BiSnAg₂Au (P3m1, no. 156)
functional: SCAN+rVV10
density of states within about 0.2 eV of the Fermi level: 0.416 states/eV per atom